Simulation summary

[DFT-PBEsol] VSiC2 (P3m1): a-axis lattice constant = 3.107 angstrom, c = 10.34 angstrom, crystallographic density Dx = 3.959 g/cm^3, ⟨dNN⟩ = 1.897 angstrom
[PET-OMat-S (machine-learned potential)] PdIr3Ge4 (Pm, No. 6): bulk modulus B = 160 GPa
[SevenNet-l3i5 (machine-learned potential)] KLaZr2O6 (I-42m, No. 121) (remark: without LO-TO splitting): maximum zone-center phonon frequency (no LO-TO splitting) = 765 cm⁻¹
[SCAN] ZrV4C3 (P6_3/mmc, No. 194), at 5 GPa: computed band-gap energy = 0.00 eV